DFT results

## K2NpGeSe4 [P2/m]
r2SCAN+rVV10 results
E_f: -1.26 eV/atom

## Y4C2F [Imma]
r2SCAN results
Vzz at the F nucleus: 0.72 ×10²¹ V/m²
fluorine electric field gradient (EFG) asymmetry parameter: 0.61